Simulation summary

1. hexagonal CrAs (P63/mmc): optB88-vdW (remark: doubtful: it includes the strain energy of another functional's geometry) ΔE_f -0.1 eV/atom
2. ZrTaSi2 (P21/m): WC ΔE_f -0.7 eV/atom